DFT results

r2SCAN gives Cu9Mg2Ca (space group No. 194) a 3d-projected electron count per Cu site in the occupied bands of 9.8 and a normalized first moment of the occupied Cu 3d projected density of states about E_F of -3.18 eV.